Calculated properties

r²SCAN run on In2Zr6N (Fm-3m), Be at an interstitial site (remark: with a doubt in its output) finished: binding energy of one added Be atom = -0.63 eV
r²SCAN run on HfZr2N (Cmc21), interstitial Be finished: binding energy of one added Be atom = -1.03 eV, volume that one added Be atom takes up = 11.2 Å³, change of the cell's net moment with one Be atom added = 0.00 μB
r²SCAN run on Ti3SiN (Cmcm), Be at an interstitial site finished: binding energy of one added Be atom = -3.07 eV, volume that one added Be atom takes up = 9.2 Å³, change of the cell's net moment with one Be atom added = 0.00 μB
r²SCAN run on orthorhombic lutetium molybdate, Be at an interstitial site finished: binding energy of one added Be atom = -0.03 eV, volume that one added Be atom takes up = -6.8 Å³, change of the cell's net moment with one Be atom added = 2 μB
r²SCAN run on RuZr3O (Cmcm), Be at an interstitial site finished: binding energy of one added Be atom = -1.87 eV, volume that one added Be atom takes up = 10.8 Å³, change of the cell's net moment with one Be atom added = 0.00 μB
r²SCAN run on hcp nickel, Be at an interstitial site finished: binding energy of one added Be atom = -1.71 eV, volume that one added Be atom takes up = 11.0 Å³, change of the cell's net moment with one Be atom added = -1.13 μB
r²SCAN run on Zn2Zr3O (P4132), Be at an interstitial site finished: binding energy of one added Be atom = -1.54 eV, volume that one added Be atom takes up = 11.5 Å³, change of the cell's net moment with one Be atom added = -1.16 μB
r2SCAN+rVV10 run on Sc3SbTe2 (Immm), Be at an interstitial site finished: binding energy of one added Be atom = -2.01 eV, volume that one added Be atom takes up = 9.0 Å³, change of the cell's net moment with one Be atom added = 0.00 μB